First-principles data

When InSbSe [Pbam] is calculated with r2SCAN+rVV10, the density is 5.77 g/cm³, the energy above competing phases is -11 meV/atom and the cohesive energy is 3.16 eV/atom.
We ran r2SCAN on La₃O₆Sc [R-3] and found that its bulk modulus is 128 GPa.
We ran r2SCAN+rVV10 on NiRe₃ [P6₃/mmc] and found that its energy of the cheapest swap of two unlike atoms is 1.77 eV.
When O₈RbV₃ [P2₁/m] is calculated with HSE06, the calculated band gap is 3.5 eV.